Calculated properties

crystal; symmetry; case; method; remark; result
gas-phase formation of Al(HCOO)(CH3)2 and H2 from AlH(CH3)2 and HCOOH by protonolysis; -; -; ωB97X-D3(BJ); -; "Al-O distance (new bond in the first product) 1.94 Å; Al-O Mayer bond order (new bond in the first product) 1.17; Hirshfeld charge on the Al in the first product 0.56 e; H-H distance (new bond in the second product) 0.76 Å; H-H Mayer bond order (new bond in the second product) 1.00"
SiGe (F-43m) with Bi on 1.56% of the Ge sites (3.7×10²⁰ cm⁻³); -; ordered alloy, periodic array of neutral dopants, at the undoped r2SCAN lattice, no spin-orbit coupling; r²SCAN; not checked against measurements; Fermi level above the conduction band edge 0.130 eV
gas-phase reaction Ge(OiPr)4 + H2O → Ge(OH)(OiPr)3 + iPrOH; -; -; PBE0-D3(BJ); -; "magnitude of the transition state's imaginary frequency 867 cm-1; O-H distance in the transition state (breaking bond) 1.284 Å; Ge-O distance in the transition state (breaking bond) 1.942 Å; O-H distance in the transition state (forming bond) 1.141 Å; Ge-O distance in the transition state (forming bond) 2.002 Å"
Al substitution for Ti at the (131) TB of C54 TiSi2; -; substituting for Ti 1.0 Å from the boundary plane, one solute atom per 0.73 nm², with a the shortest axis and c the longest; r²SCAN; not checked against measurements; segregation energy from a substitutional site in bulk TiSi2 (negative if bound) -0.56 eV
baddeleyite-type hafnia; -; Nb dopant on a Hf site, charge -1, spin 1, about C1 symmetry, nucleus: Hf with 7 O at 2.05 to 2.26 Å, 3.39 Å from the atom with the most spin; HSE06; "hardly checked against measurements for such a metal; the isotropic part lacks core polarization"; "principal ¹⁷⁷Hf hyperfine value (smallest in size) 3.32 MHz; principal ¹⁷⁷Hf hyperfine value (middle in size) 3.51 MHz; principal ¹⁷⁷Hf hyperfine value (largest in size) 3.68 MHz"
gaseous 2-C4F8; -; name: (E)-octafluoro-2-butene; PBE0-D3(BJ)//ωB97X-D3(BJ); "not checked against measurements; the ion is twisted about the double bond"; anion vertical detachment energy 2.63 eV
In2O3:Sn (Ia-3, 6.25% of In sites, [Sn] = 1.9×10²¹ cm⁻³); -; periodic array of neutral dopants, site beside 6 O, at the undoped r2SCAN lattice, site symmetry -3, no spin-orbit coupling; HSE06 on r2SCAN geometries; "this method missed its lab check; another form is close in energy, and other methods may prefer it"; "theoretical change in the band gap (undoped host with as many electrons in jellium) -0.203 eV; rise of the absorption edge (undoped host with as many electrons in jellium) 1.597 eV; optical effective mass (undoped host with as many electrons in jellium) 0.428 m_e; unscreened plasma energy (undoped host with as many electrons in jellium) 2.48 eV"
Si3N4 (amorphous, 4.3 F and 4.3 NH per nm² of surface); -; reaction N-H* + HfCl4 → N-HfCl3* + HCl, 1.16 nm² cell, gas at 10 Pa; transition-state theory on optB88-vdW//r2SCAN+rVV10; "r2SCAN+rVV10 missed its lab check on sticking probabilities; its edge-sharing tetrahedra may be unusually reactive; one patch of a glass that a learned potential made; the slab has a lower form; with estimated vibrations"; "log10 of the net rate per site in s⁻¹, ignoring competing reactions (150 °C) -1.3; log10 of the net rate per site in s⁻¹, ignoring competing reactions (250 °C) -1.0; log10 of the net rate per site in s⁻¹, ignoring competing reactions (350 °C) -0.8; log10 of the net rate per site in s⁻¹, ignoring competing reactions (450 °C) -0.6"
C(0001) (graphite); -; one impact of a neutral 14 eV Ar atom, incident at 60° from the normal, on a line that passes 1.38 Å from C at the top and 1.31 Å from C at the top, slab at 0 K, at the moment of the greatest force on the projectile; RPBE on r2SCAN geometries; "not checked against measurements; one trajectory, not a mean"; potential energy (relative to the slab at rest and the projectile far away) 2.95 eV
otherwise H-covered Ge(001)-2×1 with its in-plane lattice constant strained by −3.0%; -; reaction Cl* + H* → HCl(g) (recombinative desorption) with one atom from each of two neighbouring top atoms that aren't dimerised (GeH-Cl and GeH-H), 2.41 nm² cell; r2SCAN+rVV10; -; "zero-point correction to the activation barrier -0.13 eV; zero-point correction to the reaction energy (to the separated products) -0.06 eV"
Si(001)–SiO2 interface; -; "Si atom (bonded to 1 S at 2.12 Å and 3 Si at 2.33 to 2.40 Å; bonded to the added S; 0.8 Å into the Si from the interface) at a Si dangling bond (backed by three Si, a model of the Pb1 centre) with added SH (charge 0; 0.4 Å into the amorphous SiO2 from the interface) in a stack"; HSE06 ΔSCF; "atoms' shifts narrowly missed their lab check; one small model of the interface; the frozen core made Si's shifts 12% too large in test molecules"; core-level Si 2p binding-energy shift (relative to the mean line inside the Si without the defect) 0.48 eV
the aqueous cleavage of the Si-Br bond of SiH2(SiH3)-Br (a cluster model of silicon after a halogen's etch) by OH⁻; -; 3 further explicit waters, etchant at 1 mol/L, direct path with no adduct; ωB97M-V/SMD//B3LYP-D4; "this method missed its lab check; rough, as its top isn't a saddle"; "gas-phase electronic part of the Gibbs energy barrier at 25 °C -51.4 kJ/mol; continuum solvation part of the Gibbs energy barrier at 25 °C 29.3 kJ/mol; zero-point part of the Gibbs energy barrier at 25 °C 5.3 kJ/mol; thermal enthalpy part of the Gibbs energy barrier at 25 °C 1.1 kJ/mol; entropic (-TΔS) part of the Gibbs energy barrier at 25 °C 46.8 kJ/mol"
α-quartz silicon dioxide; P3221; complex formed by a Mg dopant on a Si site and a N dopant on an O site, charge 0, spin 1/2, about C1 symmetry; r2SCAN on HSE06 geometries; -; "net spin on all the Mg atoms 0.00 electrons; net spin on all the N atoms 0.71 electrons; net spin on all the O atoms 0.27 electrons; net spin on all the Si atoms 0.02 electrons"
layered Ruddlesden-Popper perovskite Ca2HfO4; -; stress-free, space group Pbca; r2SCAN+rVV10; not checked against measurements; "mean bond length of Ca 2.355 Å; shortest bond of Ca 2.243 Å; effective coordination number of Ca 5.2; largest displacement of Ca from its ideal site 0.36 Å; mean bond length of Hf 2.085 Å; shortest bond of Hf 2.071 Å"
rhodium silicide (RhSi); Pnma; Cu dopant on a Si site; PBEsol + defect scattering theory; "not checked against measurements; only the initial slope, as a whole at.% may add far less"; residual resistivity in the dilute limit (averaged over directions) 171 μΩ cm per at.%
complex of added F and an As dangling bond (back bonds to two Ga and one In) in the vicinity of the Al2O3–In0.5Ga0.5As(110) interface; -; 1.0 Å into the In0.5Ga0.5As from interface 2, the lower (110) face of In0.5Ga0.5As against Al2O3; r²SCAN; "one site in one model; one charge is only metastable; a lower structure may be missing; the passivant also bonds to other atoms; the passivant doesn't stay bonded at the defect; the defect moves or rebonds away from this site; its depth differs with its charge; the same calculation in HSE06 missed its lab check"; transition level above valence band of In0.5Ga0.5As (0/-1) -0.04 eV
adlayer of Cp on Sc/Si-terminated ScSi(010) (axes c < a < b); -; 1.6 nm² cell; rev-vdW-DF2; not checked against measurements; "mean formation energy per adsorbate (0.6 per nm², against CH4(g) and H2(g)) 3.98 eV; mean formation energy per adsorbate (1.9 per nm², against CH4(g) and H2(g)) 4.00 eV; mean formation energy per adsorbate (2.5 per nm², against CH4(g) and H2(g)) 4.02 eV; mean formation energy per adsorbate (3.1 per nm², against CH4(g) and H2(g)) 4.18 eV; mean formation energy per adsorbate (3.8 per nm², against CH4(g) and H2(g)) 4.42 eV; mean formation energy per adsorbate (4.4 per nm², against CH4(g) and H2(g)) 4.55 eV"
P-substituted 4H-SiC (P63mc, dopant concentration 3.8×10²⁰ cm⁻³, 0.781% of C positions); -; periodic array of neutral dopants, site beside 4 Si (quasi-cubic), at the undoped r2SCAN lattice, site symmetry 3m, no spin-orbit coupling; TASK on r2SCAN geometries; "not checked against measurements; another form is close in energy, and other methods may prefer it"; Fermi level above the conduction band edge (undoped host with as many electrons in jellium) 0.246 eV
polar orthorhombic Pca2₁ HfO2 with Y on an Hf site paired with a vacant O site at the 180° domain wall on (010); -; with the tetragonal pattern reversed and the polar layers in register, which is locally Pbca, charge +1, defect at (0, 0, 0) and (0.25, -0.25, 0.25) of the non-polar parent's cell, 3-fold O site, one defect per 53 Å² of wall; r2SCAN on r2SCAN+rVV10 geometries; "not checked against measurements; uncorrected for its images' field, which can attract the wall"; "binding energy to the wall (positive if they attract) -0.031 eV; size of its energy difference between the two domains 0.235 eV"
hydroxylated m-ZrO2(-111) with 4.5 bridging OH/nm²; -; trichloro(cyclopentadienyl)hafnium adsorbed, 1.33 nm² cell; optB88-vdW//r2SCAN+rVV10; "not checked against measurements; includes a rearrangement of the surface"; molecular adsorption energy (negative if bound) -2.70 eV
Al8Mo3 intermetallic; C2/m; Al on Mo's site paired with one Mo vacancy, cell with β = 101°; RPBE; "the same calculation in r2SCAN missed its lab check on diffusion in compounds; a lower path may exist; uses lower magnetic states in which it wasn't relaxed; the path runs obliquely to this direction"; "migration barrier (along c) 5.14 eV; activation energy of diffusion, formation plus migration (along c, stoichiometric crystal at 300 °C) 8.32 eV; migration barrier counted from the lowest metastable state on its path (along c) 4.56 eV"
LiYGa4 intermetallic; P-6m2; r2SCAN structure; r²SCAN; -; "product ρλ of resistivity and mean free path (constant mean free path, along a) 86.4 ×10⁻¹⁶ Ω m²; product ρλ of resistivity and mean free path (constant mean free path, along c) 113 ×10⁻¹⁶ Ω m²; product ρλ of resistivity and mean free path (constant mean free path, from the conductivity's mean over directions) 93.7 ×10⁻¹⁶ Ω m²"
CH3C(O)CHC(CH2)O adsorbed on the Ru(10-11) surface; -; -; rev-vdW-DF2; -; "net Bader charge on the adsorbate -1.13 e; work function change on adsorption (one adsorbate per 0.93 nm²) -0.68 eV; highest harmonic wavenumber of the adsorbate 3089 cm-1"
4H-SiC; P63mc; P on C's site next to a vacancy of Si, on the hexagonal site of C and the quasi-cubic site of Si, net spin 1 μB at charge -2 and 0 μB at charge -3, in a metastable form at charge -3; DD-r2SCAN; "the same atoms are lower as another defect; such values missed their lab check"; emission width at 0 K (hole capture at charge -3) 0.33 eV
thermally driven ALD of NiAl by alternating exposure of the mixed aluminum/nickel-terminated NiAl(110) surface to (cyclopentadienyl)nitrosylnickel and then AlH(CH3)2; -; doses: 10 Pa for 2 s then 100 Pa for 10 s, with 5 s purges; a mean-field microkinetic model on optB88-vdW//rev-vdW-DF2 (worse than guessing on published processes); "this model missed its lab check; the model has no sink for the precursor's carbon, so any that stays limits growth; saturation is unsure, as dense layers rebuild the surface; no growth of NiAl, with solid C favoured; that may be false, as this functional puts deposition too far uphill"; "net Al growth per cycle (100 °C) 0.00 atoms/nm²; net Ni growth per cycle (100 °C) 0.00 atoms/nm²"
surface reaction H2O(ads) + Cl(ads) → HCl(ads) + OH(ads) on Mo(110); -; -; harmonic transition-state theory on rev-vdW-DF2; "this method missed its lab check on barriers; the saddle is mainly another motion than the bond's breaking"; "log10 of the forward rate constant in s⁻¹ (200 °C, per site at unit coverages) -0.6; log10 of the forward rate constant in s⁻¹ (300 °C, per site at unit coverages) 1.6; log10 of the forward rate constant in s⁻¹ (400 °C, per site at unit coverages) 3.3; log10 of the backward rate constant in s⁻¹ (300 °C, per site at unit coverages) 9.6"
niobium ruthenium boride Nb3Ru5B2; P4/mbm; r2SCAN structure; r²SCAN; -; "product ρλ of resistivity and mean free path (constant mean free path, along a) 88.0 ×10⁻¹⁶ Ω m²; product ρλ of resistivity and mean free path (constant mean free path, along c) 13.9 ×10⁻¹⁶ Ω m²; product ρλ of resistivity and mean free path (constant mean free path, from the conductivity's mean over directions) 31.7 ×10⁻¹⁶ Ω m²"
reaction Co(CH3CH(CH2)CH3)Cl* → Co(CH3C(CH2)CH3)Cl* + H* on Al/Co-terminated CoAl(110); -; -; harmonic transition-state theory on optB88-vdW//rev-vdW-DF2; "the same calculation in rev-vdW-DF2 missed its lab check on barriers; the barrier may be too low, as DFT didn't follow the whole path; the saddle is mainly another motion than the bond's breaking"; log10 of the backward rate constant in s⁻¹ (300 °C, per site at unit coverages) 3.2
the gas-phase reaction BiMe2Et → BiMe2 + Et; -; -; a collision-limit estimate on r2SCAN-D4//PBE0-D3(BJ); not checked against measurements; "log10 of an upper bound on the high-pressure rate constant in s⁻¹ (200 °C) -0.5; log10 of an upper bound on the high-pressure rate constant in s⁻¹ (300 °C) 3.0; log10 of an upper bound on the high-pressure rate constant in s⁻¹ (400 °C) 5.4"
amorphous InZnO_x (In/Zn = 1/2); -; "O atom (bonded to 3 In and 1 Zn; 2.57 Å from the defect) at interstitial H (charge +1; as a hydroxyl; nearest metals Zn at 2.5 Å, Zn at 2.5 Å, In at 2.7 Å, In at 2.9 Å and Zn at 3.1 Å)"; r²SCAN; "such values missed their lab check; a learned potential made the glass; includes a lasting rearrangement of the glass"; "quadrupole coupling C_Q of ¹⁷O 0.87 MHz; field-gradient asymmetry η 0.36"
polar orthorhombic (Pca21) ZrO2 with Gd on 12.5% of the cation sites, Ge on 6.25% of the cation sites and compensating vacancies on 3.12% of the O sites; -; stress-free, one quasi-random Zr26Gd4Ge2O62 cell; r²SCAN; "not checked against measurements; the polar phase is strongly distorted"; "lattice constant a 5.284 Å; lattice constant b 5.125 Å; lattice constant c 5.153 Å"
scission of surface-bound CHCHC into surface-bound CHC and CH on Rh(211); -; -; harmonic transition-state theory on rev-vdW-DF2; this method missed its lab check on barriers; "log10 of the forward rate constant in s⁻¹ (200 °C) 0.7; log10 of the forward rate constant in s⁻¹ (300 °C) 2.9; log10 of the forward rate constant in s⁻¹ (400 °C) 4.4; log10 of the backward rate constant in s⁻¹ (300 °C, per site at unit coverages) -1.4"